{"formula": "NbPt2Se2STe3", "sg": "Cm, #8", "xc": "PET-OMAD-S (machine-learned potential)", "remark": "doubtful: it includes the strain energy of another functional's geometry", "formation energy referenced to the Cm phases of NbPt2Se3Te3 and NbPt2S3Te3 [meV per atom]": -17.55}